DFT results

the elementary step SiH4* → SiH3* + H* on the Si-terminated (210) surface of TiSi (cell with b < c < a) was studied in harmonic transition-state theory on RPBE//rev-vdW-DF2, where its log10 of the forward rate constant in s⁻¹ (200 °C) equals 10.9, its log10 of the forward rate constant in s⁻¹ (300 °C) equals 11.4, its log10 of the forward rate constant in s⁻¹ (400 °C) equals 11.7, its log10 of the backward rate constant in s⁻¹ (300 °C, per site at unit coverages) equals 11.3 and its log10 of the reaction probability per collision from the gas (300 °C) equals -1.1.